Calculated properties

r2SCAN meta-GGA predicts that an O atom (neighbours Zn at 1.98 Å (which has 4 O), In at 2.14 Å (5 O), In at 2.20 Å (5 O), In at 2.27 Å (6 O); 2.69 Å from the defect) at an O vacancy holding one H (charge +1; as H on metal; the missing O was bonded to 3 In and 1 Ga; nearest metals Ga at 1.8 Å, In at 2.2 Å, In at 2.3 Å, In at 2.3 Å and In at 3.4 Å) in amorphous phase of In-Ga-Zn-O with 5:1:3 cation stoichiometry (remark: such values missed their lab check; a learned potential made the glass) has a ¹⁷O quadrupolar coupling constant C_Q of 2.84 MHz and an asymmetry η_Q of the quadrupole coupling tensor of 0.52.
LAK + Boltzmann transport with a constant mean free path predicts that TlCuSe2 (I-42d) (r2SCAN structure) (remark: not checked against measurements; its Fermi surface is small, so slight doping could change this greatly; it has a gap, or nearly one, in some functional, so may be no metal) has a three-axis average of the transverse orbital MR at a field-mean free path product of 100 T nm of 6.7 %, a three-axis average of the transverse orbital MR at a field-mean free path product of 1000 T nm of 290 %, an orbital Δρ/ρ (B ∥ I, three-axis average, Bℓ = 100 T nm) of 1.1 % and an orbital Δρ/ρ (B ∥ I, three-axis average, Bℓ = 1000 T nm) of 9.4 %.
r2SCAN+rVV10 predicts that a surface Si atom (bonded to 3 Si, and to P of the adsorbate; 0.5 Å below the adsorbate-free surface's top heavy atom) beside intact adsorbed PCl3 on clean (100) surface of silicon with p(2×2) ordering of buckled dimers (θ = 0.85 nm⁻²) (remark: at best metastable, as a reacted form is lower) has a length of the shortest silicon–silicon bond of 2.38 angstrom, a longest Si–Si bond length of 2.40 angstrom and a surface–adsorbate Si–P bond length of 2.30 angstrom.
r2SCAN meta-GGA predicts that Ca(In) in rhombohedral ZnInGaO4 (R3m) (ordered host, defect in charge state -1) has a distance between Ca and its 3 nearest O neighbours of 2.32 angstrom, a Ca–O bond-stretching force constant (3 nearest O neighbours) of 3.1 eV/Å², a Ca–O distance (4th to 6th nearest O atoms) of 2.33 angstrom and a k_stretch(Ca–O) for the 4th–6th nearest O of 2.8 eV/Å².
ωB97M-V//ωB97X-D3(BJ) predicts that the gas-phase dissociative electron attachment e⁻ + Ti(SH)4 → Ti(SH)3 + SH⁻ (remark: not checked against measurements; unsure, as CCSD(T) disagrees) has a thermochemical threshold at 0 K of 0.56 eV.
transition-state theory with Eckart tunneling on PBE0-D3(BJ)//ωB97X-D3(BJ) gives the gas-phase abstraction Ru(PhEt)(chd) + CH3 → Ru(cyclo[C(CH2CH2)CHCHCHCHCH])(chd) + CH4 (PhEt: ethylbenzene, chd: 1,3-cyclohexadiene) (remark: not checked against measurements) a log10 of the bimolecular rate constant in cm³/(molecule·s) at 100 °C (high-pressure limit) of -18.0, a log10 of the bimolecular rate constant in cm³/(molecule·s) at 200 °C (high-pressure limit) of -17.2, a log10 of the bimolecular rate constant in cm³/(molecule·s) at 300 °C (high-pressure limit) of -16.6 and a log10 of the bimolecular rate constant in cm³/(molecule·s) at 400 °C (high-pressure limit) of -16.1.
PBE0-D3(BJ)//ωB97X-D3(BJ) gives gaseous AlOF2 (name: difluorooxoaluminium) (remark: not checked against measurements) a vertical ionization potential of 12.82 eV, an adiabatic IE of 11.99 eV, an E(neutral) − E(anion) with both at the neutral equilibrium geometry of 2.80 eV, an electron affinity E(optimized neutral) − E(optimized anion) of 3.25 eV and an E(neutral) − E(anion) at the anion's equilibrium geometry of 3.69 eV.
PBEsol + transition-state theory with r2SCAN vibrations gives Os2Al3 (I4/mmm) (stoichiometric crystal) (remark: the same calculation in r2SCAN missed its lab check on diffusion in compounds; uses lower magnetic states in which it wasn't relaxed; a lower path may exist) an activation energy for net-transport (non-tracer) diffusion of Al along the c axis at 300 °C of 4.50 eV, a log₁₀ of the c-axis Al diffusivity for net mass transport (not the tracer diffusivity) in cm²/s at 100 °C of -60.9, a log₁₀ of the c-axis Al diffusivity for net mass transport (not the tracer diffusivity) in cm²/s at 300 °C of -39.7 and a log₁₀ of the c-axis Al diffusivity for net mass transport (not the tracer diffusivity) in cm²/s at 400 °C of -33.8.